Calculated properties

AlN(0001) (3 NH2 + 1 NH3 on every four surface Al atoms) with the surface product of N-H* + MoOCl4 → N-MoOCl3* + HCl, reaction MoOCl3* + H2 → MoHCl3(OH)*, supercell area 1.00 nm², p_gas = 10 Pa
functional: transition-state theory on r2SCAN+rVV10
remark: not checked against measurements; the polar slab has an unscreened field; the precursor's own reaction is doubtful; the reference surface relaxed to a lower form; with estimated vibrations
log10 of the frequency factor for reaction of the adsorbed molecule in s⁻¹ at 250 °C: 10.1
log10 of the first-order rate constant for reaction of the adsorbed species, in s⁻¹, at 250 °C: -8.8